compound  symmetry  system  functional  remark  phonon frequency (below which 50% of the heat is carried) [THz]  phonon mean free path (below which 50% of the heat is carried) [nm]
C  Fd-3m  interstitial Fe, charge -2, no free-carrier scattering, 1e20 defects/cm³, 300 K, relaxation-time approximation  r²SCAN + T-matrix and Boltzmann transport  this method missed its lab check on dopants that give free carriers  3.8  2000
wurtzite BeO  P6₃mc, No. 186  vacancy on the Be sublattice, -2 charge state, 1 × 10²⁰ defects per cm³, at 300 K within the relaxation time approximation, excluding scattering by free carriers  PBEsol (partly with r²SCAN force constants) + T-matrix and Boltzmann transport  the same calculation in r2SCAN missed its lab check on dopants that give free carriers; the defect's scattering is probably a little low; a lower structure may have been missed; this charge state may not be the stable one  6.9  72